Simulation summary

Compound; Space group; Case; Theory; Remark; γ_surf [J/m2]
(120) ordered HgSe₀.₇₅S₀.₂₅ surface; Pmn2₁; -; r2SCAN+rVV10; perhaps lowered by a distortion; 0.25
(331) CoMnTe surface; F-43m; -; r2SCAN; -; 1.09
Ag8In; I4/mmm; (411) surface; r2SCAN; -; 0.95
(101) Mg₃TeSe₂ surface; Cc; -; r2SCAN+rVV10; -; 0.56